Calculations on a (110) slab of Sc₂W₂C₃ [C2/m, monoclinic] (9.1 Å film) with vdW-DF3-opt1 yield a density of states within about 0.2 eV of the Fermi level of 0.593 states/eV per atom.

Calculations on TaMn2Si [Fm-3m] with PBEsol+SOC yield a density of states within about 0.2 eV of the Fermi level of 0.833 states/eV per atom, a largest spin moment on one atom of 0.538 μB and a largest orbital moment on one atom, in size of 0.015 μB.

With r²SCAN, we obtain for a (101̄0) slab of Sr₃RhIn₃Sn₂ [P6̄2m, hexagonal] (13.3 Å film) a density of states within about 0.2 eV of the Fermi level of 0.619 states/eV per atom.

Calculations on Y₃Cu [P4/mmm, tetragonal] with SOGGA yield a density of states within about 0.2 eV of the Fermi level of 1.402 states/eV per atom and a mean Fermi velocity of 2.331 10⁵ m/s.